Simulation summary

Compound, Symmetry, System, Functional, Remark, Result, measured
Cu2CdSnS2Se2, #42, -, GW (G₀W₀@r2SCAN), -, computed band gap 0.40 eV, -
C10H4Cl2N4Te4, P21/c, -, PET-OMat-S+D3(BJ) (machine-learned potential), doubtful: it relaxed to a cell whose proportions differ from the given one's by over 8%, lowest optical phonon at the zone centre (negative if imaginary) 11.69 cm⁻¹, -
C10H10Cl2HgN6O2, P-1, at 1.5 GPa, r2SCAN+rVV10, -, hole mass (harmonic mean over directions) 1.467 m_e, -
Cr3Ge, Pm-3n, -1% uniaxial strain along [111], AM05, -, computed band gap 0.00 eV, "unstrained Cr3Ge (A15, Pm-3n): band gap = 0 eV (a metal, no gap)"